- Sc$_{3}$MgIn$_{2}$ (space group #12): r²SCAN r²SCAN adhesion energy per unit area on aluminum (001) 1.96 J/m^2, r2SCAN interface energy with Al(001) 0.26 J/m^2, wetting ratio with the aluminum (001) surface calculated using the r²SCAN meta-GGA 0.912
- Fddd TiGe$_{2}$(001) on C2/c Nb$_{2}$O$_{5}$(100): r²SCAN+rVV10 (remark: this method failed a lab check: work of separation) work of separation 1.32 J/m^2
- I4/mmm La$_{2}$O$_{2}$Te(101) on I4$_{1}$/amd YPO$_{4}$(100): r²SCAN+rVV10 work of separation 0.688 J/m^2, shortest interatomic distance across the interface 2.16 angstrom, interface dipole barrier -1.50 eV
- film of P$\bar{1}$ Te$_{3}$SeO$_{8}$(001) on Pna2$_{1}$ ZnSiN$_{2}$(100): r²SCAN+rVV10 with HSE06 band edges barrier height for holes going from the film to the substrate -1.03 eV, barrier height for electrons going from the substrate to the film -1.99 eV
- Cmcm YGe3(010) on Fm-3m Cu(100): r²SCAN+rVV10 work of separation 2.51 J/m^2, shortest interatomic distance across the interface 2.39 angstrom, ΔΦ (film relative to the substrate) 0.393 eV
- film of P$\bar{3}$m1 HfSe$_{2}$(0001) on P4$_{2}$/mnm MgF$_{2}$(110): r²SCAN+rVV10 with HSE06 band edges barrier height for holes going from the film to the substrate 5.53 eV, barrier height for electrons going from the substrate to the film -3.11 eV
- Fm-3m Au(111) on R-3m Sr3P2O8(01-15), fit 2: r²SCAN+rVV10 (remark: this method failed a lab check: work of separation) work of separation 0.715 J/m^2
- bilayer with HfNCl on top of SnS$_{2}$: r²SCAN+rVV10 with HSE06 band edges (remark: this method failed a lab check: barrier for holes) barrier height for holes going from the bottom layer to the top layer 0.0885 eV
- Yb3Ge5 on AlAs(001): r²SCAN with HSE06 band edges (remark: this method failed a lab check: a barrier's change between two contacts on one III–V crystal; this method failed a lab check: a barrier's change between two nitrides or other such compounds on Si or Ge) n-type barrier height 0.556 eV, p-type barrier height 1.44 eV
- P63/mmc Zn(0001) on I41/amd ThSiO4(110), fit 2: r²SCAN+rVV10 shortest interatomic distance across the interface 2.13 angstrom, interface dipole barrier 0.502 eV
- La$_{6}$Al$_{3}$S$_{14}$ (space group #143): r²SCAN (remark: the crystal is unstable) energy liberated by reaction with solid Al 6.07 eV per Al atom
- Pnnm FeP$_{2}$(010) on C2/m In$_{2}$Si$_{2}$O$_{7}$(110): r²SCAN+rVV10 work of separation 1.06 J/m^2, shortest interatomic distance across the interface 1.60 angstrom, interface dipole barrier 0.454 eV
- ScNiSn (space group #62): r²SCAN incompressibility 109 GPa
- Be/CdS(000$\bar{1}$) contact: r²SCAN energy per unit interface area 0.734 J/m^2
- In(101) bonded to La$_{2}$SiO$_{5}$($\bar{1}$01): r²SCAN+rVV10 with HSE06 band edges n-type barrier height 2.49 eV
- film of F$\bar{4}$3m HoAuSn(110) on P4$_{2}$/mnm SnO$_{2}$(110), lattice match 2: r²SCAN+rVV10 with HSE06 band edges (remark: 4f levels left out) barrier height for holes going from the film to the substrate 3.66 eV, barrier height for electrons going from the substrate to the film 0.844 eV